formula  space group  case  functional  result
Ni2Pd2TiHf2P4  Pm, no. 6  at 8 GPa  PET-OMat-S (machine-learned potential)  volume 14.6 Å³/atom
Mo4Zr  I4/m  -  r2SCAN meta-GGA  crystal density 9.437 g/cm3; nearest-neighbor distance averaged over all atoms 2.754 Å; lattice parameter a 7.229 Å; length of lattice vector c 3.199 Å; average Mo-site bond length (14 nearest neighbors) 2.971 Å